DFT results

α-rubidium tetrafluoroaluminate (P4/mbm), (100) face, 5.2 Å thick layer / DFT-PBE / average nearest-neighbour interatomic distance 1.961 Å / slab thickness d between the centres of the outermost atoms 4.850 Å / smallest interatomic separation 1.750 Å
GaAlP2 (P3m1), (11-20) surface, 9.6 Å film / DFT (LDA) / average nearest-neighbour interatomic distance 2.316 Å / slab thickness d between the centres of the outermost atoms 8.001 Å / smallest interatomic separation 2.273 Å
AlB₂N₂P (Imm2), (100) face, 6.7 Å thick layer / DFT-PBEsol / average nearest-neighbour interatomic distance 1.661 Å / slab thickness d between the centres of the outermost atoms 6.439 Å / smallest interatomic separation 1.512 Å
Ge₃H, nanosheet, Cl-terminated in place of the outermost H / DFT-PBEsol / average nearest-neighbour interatomic distance 2.310 Å / z_max − z_min of the atomic positions 11.64 Å / distance from a substituted site to the nearest host atom in the film 2.165 Å